- LiYI$_4$ [P2/m]: rev-vdW-DF2 energy of formation -1.66 eV/atom
- La2Pd2Cu [Immm], neutral La vacancy, 40-atom cell, from the pure elements: r2SCAN defect formation energy 1.70 eV
- Ru$_4$Ir$_4$Co, (100)-cut slab, about 8 Å thick (on the ordered crystal's own axes), with Pt for the outermost Ir: r2SCAN work function 4.68 eV
- Sb2SeTe2 [P2/m], sheet, 2 layers: r2SCAN+D3(BJ) electron affinity 4.47 eV
- Nb$_4$SnSe$_8$ [F$\bar{4}$3m], (0 0 1) slab, 5.3 Å film: r2SCAN computed band gap 0.00 eV
- MoGaO4 [I41md]: r2SCAN volume 10.6 Å³/atom
- Co$_3$CuAl$_2$ [P4mm], (1 1 0) slab, 7.9 Å film: HSE06 (remark: doubtful: it includes the strain energy of another functional's geometry) surface energy 1.14 J/m2
- Ca$_2$Pt$_3$AuGe$_4$ [P$\bar{4}$m2], neutral germanium monovacancy (V$_\text{Ge}$) (site 2 of 3), 30-atom cell, from the pure elements: LDA (remark: doubtful: it includes the strain energy of another functional's geometry) defect formation energy 1.70 eV
- Rb$_2$LiTiCl$_6$ [P$\bar{3}$m1], neutral rubidium self-interstitial (Rb$_\text{i}$), 30-atom cell: r2SCAN largest shift of a host atom 0.897 Å
- Pd$_4$Au$_3$, (001)-cut slab, about 10 Å thick ({110} on the underlying cubic axes), with Ni for the outermost Pd: HSE06 net moment 0.30 μB/atom
- AlB2-type YB$_2$: WC density of states within about 0.4 eV of the Fermi level 0.343 states/eV per atom
- Zn$_3$Cd$_3$S$_2$SeTe$_3$ [Cm]: HSE06 energy of mixing from Cd6S2SeTe3 and Zn6S2SeTe3 in the Cm structure 2.839 meV/atom
- TiSi$_2$ [P3$_2$12], manganese replacing titanium (Mn$_\text{Ti}$), 1 in 9: r2SCAN density of states within about 0.4 eV of the Fermi level 0.363 states/eV per atom
- Ni3Fe [P4/nmm], (100) surface, 6.1 Å film: r2SCAN+rVV10 (remark: doubtful: it includes the strain energy of another functional's geometry) surface energy 2.83 J/m2
- TiNbMo2N4 [P-6m2]: PBEsol elastic constant C33 800.4 GPa, elastic constant C44 251.3 GPa, Poisson's ratio (Hill average) 0.217, longitudinal speed of sound in a polycrystal 9.033 km/s, transverse speed of sound in a polycrystal 5.429 km/s, elastic Debye temperature 831.7 K
- CdInSbS [R3m], (11$\bar{2}$0) slab, 11.0 Å film: HSEsol computed band gap 1.41 eV